According to GFN1-xTB (tight binding), orthorhombic NbW₃S₄Se₄ [#44] has an electronic DOS in a window of about ±0.4 eV centered on the Fermi energy of 0.385 states/eV per atom.

According to GGA-PBEsol, tetragonal CuPTe₃ [#136] (-1.5% biaxial strain in the (001) plane) has an electronic DOS in a window of about ±0.4 eV centered on the Fermi energy of 0.462 states/eV per atom.

At the r2SCAN meta-GGA level, rhombohedral Ti₃CoS₆ [#146] (R3 order with 45% unlike pairs) shows an electronic DOS in a window of about ±0.4 eV centered on the Fermi energy of 0.496 states/eV per atom, a spin polarisation in the vicinity of the Fermi level of 3.45 %, a maximum local spin moment of 1.923 μ_B and a ΔE vs. R-3 order of 5.565 meV atom⁻¹.

At the TM level, tetragonal ZrTa₂Fe₃ [#123] (spins alternating (110) planes) shows an electronic DOS in a window of about ±0.4 eV centered on the Fermi energy of 0.812 states/eV per atom and a maximum local spin moment of 0.952 μ_B.

At the GGA-PBEsol level, hexagonal CuIn₆Sb₂ [#189] (P-62m order with 50% unlike pairs) shows an electronic DOS in a window of about ±0.4 eV centered on the Fermi energy of 0.435 states/eV per atom.

At the optB86b-vdW level, W5Si3 [I4/mcm] (at 12 GPa) shows an electronic DOS in a window of about ±0.4 eV centered on the Fermi energy of 0.542 states/eV per atom.

According to HSEsol, triclinic ReWCr₁₀ [#2] has an electronic DOS in a window of about ±0.4 eV centered on the Fermi energy of 0.490 states/eV per atom.

At the GGA-PBEsol level, trigonal Ir₂CoPdSi₂ [#156] (on the lattice of Ir2CoNiSi2) shows an electronic DOS in a window of about ±0.4 eV centered on the Fermi energy of 0.588 states/eV per atom, a spin polarisation in the vicinity of the Fermi level of -5.48 % and a maximum local spin moment of 0.234 μ_B.

According to r²SCAN+SOC, monoclinic Sc₆Bi₂SbS₃ [#12] has an electronic DOS in a window of about ±0.4 eV centered on the Fermi energy of 0.488 states/eV per atom.

According to GGA-PBEsol, rhombohedral TiAlCu₃ [#166] (R-3m order with 37% unlike pairs) has an electronic DOS in a window of about ±0.4 eV centered on the Fermi energy of 0.574 states/eV per atom.

At the r2SCAN meta-GGA level, orthorhombic Ni₂In [#62] (+1.5% uniaxial strain along [001]) shows an electronic DOS in a window of about ±0.4 eV centered on the Fermi energy of 0.752 states/eV per atom, a total energy per atom referenced to zero strain of 1.313 meV atom⁻¹ and a uniaxial stress σ (positive in tension) of 2.151 GPa.

According to r2SCAN meta-GGA, tetragonal FeZrF₆ [#123] (P4/mmm order with 33% unlike pairs) has an electronic DOS in a window of about ±0.4 eV centered on the Fermi energy of 0.367 states/eV per atom, a spin polarisation in the vicinity of the Fermi level of -76.35 %, a maximum local spin moment of 3.958 μ_B and a ΔE vs. Fm-3m order of 143.2 meV atom⁻¹.

According to r2SCAN meta-GGA, RuBi2O6 [C2/m] (-0.8% biaxial strain in the (100) plane) has an electronic DOS in a window of about ±0.4 eV centered on the Fermi energy of 0.296 states/eV per atom, a total energy per atom referenced to zero strain of 1.432 meV atom⁻¹ and an average of the two in-plane principal stresses (tension taken as positive) of -2.003 GPa.

According to optB88-vdW, monoclinic Ti₂TaNbCo₄Al₄ [#8] (-1.5% biaxial strain in the (001) plane) has an electronic DOS in a window of about ±0.4 eV centered on the Fermi energy of 0.632 states/eV per atom.

At the HSE06 hybrid DFT level, monoclinic Li₃MgIr₄Zn₄ [#8] shows an electronic DOS in a window of about ±0.4 eV centered on the Fermi energy of 0.451 states/eV per atom.

According to r2SCAN meta-GGA, rhombohedral Zr₆Zn₇ [#166] has an electronic DOS in a window of about ±0.4 eV centered on the Fermi energy of 0.851 states/eV per atom, a polycrystalline shear modulus in the Voigt-Reuss-Hill approximation of 57.11 GPa, an E_Hill of 145.7 GPa, a C11 of 186.9 GPa, a C12 of 71.63 GPa and a C13 of 68.11 GPa.

At the TASK level, monoclinic WOCl₂ [#12] shows an electronic DOS in a window of about ±0.4 eV centered on the Fermi energy of 0.227 states/eV per atom.

At the GGA-PBEsol level, tetragonal Zr₄Ir₄FeCoNi₂Al₄ [#121] (+1.5% biaxial strain in the (001) plane) shows an electronic DOS in a window of about ±0.4 eV centered on the Fermi energy of 0.534 states/eV per atom, a spin polarisation in the vicinity of the Fermi level of 17.76 %, a total energy per atom referenced to zero strain of 2.655 meV atom⁻¹ and an average of the two in-plane principal stresses (tension taken as positive) of 2.181 GPa.

According to r2SCAN meta-GGA, orthorhombic ordered TaW₀.₂₅Mo₀.₇₅ [#47] has an electronic DOS in a window of about ±0.4 eV centered on the Fermi energy of 0.765 states/eV per atom.

According to OFR2, triclinic C₂₀H₂₀F₆O₄PS₁₂ [#2] has an electronic DOS in a window of about ±0.4 eV centered on the Fermi energy of 0.069 states/eV per atom.

At the LAK level, tetragonal Hf₄CoP [#124] (on the lattice of Nb4CoP) shows an electronic DOS in a window of about ±0.4 eV centered on the Fermi energy of 0.760 states/eV per atom.

At the r²SCAN+D3(BJ) level, WMo2SnSe8 [P3m1] (on the lattice of WMo2VSe8) shows an electronic DOS in a window of about ±0.4 eV centered on the Fermi energy of 0.186 states/eV per atom.

At the r2SCAN meta-GGA level, cubic La₃Pt₃Bi₄ [#220] (-1% biaxial strain in the (001) plane) shows an electronic DOS in a window of about ±0.4 eV centered on the Fermi energy of 0.760 states/eV per atom, a total energy per atom referenced to zero strain of 1.643 meV atom⁻¹ and an average of the two in-plane principal stresses (tension taken as positive) of -1.019 GPa.

According to rVV10, monoclinic Pd₃TaTeSe₇ [#6] has an electronic DOS in a window of about ±0.4 eV centered on the Fermi energy of 0.451 states/eV per atom.